Simulation summary

reaction Rh(acac)(cod)* → Rh(cyclo[CH2CH2CHCHCH2CHCHCH])(acac)* + H* on Rh(111) precovered with 1.3 acac per nm², 1.57 nm² cell, acac: acetylacetonate, cod: 1,5-cyclooctadiene; rev-vdW-DF2 (remark: this method missed its lab check on clean surfaces' barriers); E_a from the adsorbed reactant 0.80 eV; change in transition-state energy from the clean surface, with both energies relative to the gas 0.38 eV
a-SiO2 with 4.1 surface OH sites per nm², etch step (*O)3Si(OH) + H2O(g) + H2O(g) → (*O)2Si(OH)2 + *OH + H2O(g) (H2O breaking the Si-O back bond, with a second H2O as the proton's relay), at the Si that starts bonded to O at 1.60, O at 1.63, O at 1.64 and O at 1.64 Å, whose 1.64 Å bond breaks, 1.45 nm² cell; transition-state theory on rev-vdW-DF2//r²SCAN+rVV10 (remark: r2SCAN+rVV10 missed its lab check on barriers; a higher saddle may lie on the way; one patch of a glass that a learned potential made; one site of one small amorphous model; the surface is metastable, as it has a lower form); log₁₀[k(25 °C)/s⁻¹] for reaction from the adsorbed complex -11.2; log₁₀[k(250 °C)/s⁻¹] for reaction from the adsorbed complex -1.6; log₁₀[k(600 °C)/s⁻¹] for reaction from the adsorbed complex 3.4
GaInO4Zn (P2/m), substitutional Tc on the Ga site, Ga and Zn ordered in rows, charge +3, spin 1/2, about Cs symmetry; r²SCAN on HSE06 geometries; sum of Ga atomic spin populations 0.01 electrons; sum of In atomic spin populations 0.01 electrons; sum of O atomic spin populations 0.29 electrons; sum of Tc atomic spin populations 0.70 electrons; sum of Zn atomic spin populations 0.00 electrons
bare Ru(0001), HfCl4 adsorbed on a full inhibitor layer of aniline (bound by aniline → C6H6N* + ½ H2; 1.9 per nm²), 1.57 nm² cell; r²SCAN+rVV10; minimum interatomic distance between Hf of the adsorbed molecule and Ru of the substrate surface 2.63 Å; closest approach of the molecule's Hf to any inhibitor N atom 2.17 Å; precursor Hf height above the top non-hydrogen atom of the undisturbed layer 0.2 Å; q_Bader of the adsorbed molecule -0.35 e
acid dissociation equilibrium [Fe(H2O)6]³⁺ ⇌ [Fe(OH)(H2O)5]²⁺ + H⁺ in water; LC-ωPBE-D3(BJ)/SMD//B3LYP-D4 with no outer waters and a literature proton hydration energy (remark: the same calculation in ωB97M-V/SMD missed its lab check; the method's mean absolute error on like measurements is 4.1 log units); −log₁₀ K_a (T = 25 °C) -6.7
NiAl (CsCl structure) Σ3 (112)[1-10] STGB containing Mn substituted for Al, 1.24 solute atoms per nm²; RPBE (remark: not checked against measurements); segregation energy from the same sort of site in bulk NiAl (negative if bound) at the most stable site -0.14 eV
V_O+2H complex in a-InGaZnO (In:Ga:Zn = 5:1:3); HSE06 (relaxed in HSE06) (remark: a learned potential made the glass; not checked against measurements); standard deviation over sites of the lowest single-hop migration barrier for H moving between metal atoms, charge state 0 0.61 eV
decomposition of surface-bound CH4 to surface-bound CH3 and H on Ir(111) with 5.8 coadsorbed I atoms per nm², 1.03 nm² cell; optB88-vdW//rev-vdW-DF2 (remark: not checked against measurements); reaction energy with each species adsorbed separately 0.13 eV
the aqueous cleavage of the Si-N bond of Si(NH2)2F-N(SiH3)2 (a cluster model of silicon nitride) by acid hydrolysis with H3O⁺, 3 further explicit waters, etchant at 1 mol/L, associative path; ωB97M-V/SMD//B3LYP-D4 (remark: this method missed its lab check); electronic energy change from the isolated reactants to the product complex -184.5 kJ mol⁻¹
GaN (P63mc), wurtzite structure, in compression along [2-1-10], other stresses relaxed; r2SCAN; stiffness of the softest long-wavelength acoustic mode at 10% compressive strain 42.5 GPa; stiffness of the softest long-wavelength acoustic mode at 14% compressive strain 12.1 GPa
tetragonal MoSi2(112) slab with Si termination and a CN adsorbate layer, 1.24 nm² cell; r²SCAN+rVV10//rev-vdW-DF2 (remark: not checked against measurements; the surface itself rearranges; at best metastable in rev-vdW-DF2; lies above a mixture of thinner and denser layers in rev-vdW-DF2); average formation energy per adsorbate at a coverage of 6.5 nm⁻², relative to gas-phase CH4, NH3 and H2 3.05 eV
amorphous HfO2 film surface with an areal OH density of 6.7/nm², reaction [C4H9O3P]H* + MoCl5 → [C4H9O3P]MoCl4* + HCl at a full inhibitor layer of butylphosphonic acid (bound by BuPO3H2 + OH* → PC4H10O3* + H2O; 3.3 per nm²), less one molecule per cell,, 1.19 nm² cell, gas at 10 Pa; transition-state theory on r²SCAN+rVV10 (remark: not checked against measurements; from a constrained structure, not a true saddle; one patch of a glass that a learned potential made; the true top may be higher; with estimated vibrations); log10(ν / s⁻¹) of the reaction out of the adsorbed state at 400 °C 13.2; log10 of the forward rate constant from the adsorbed state (s⁻¹) at 400 °C -0.4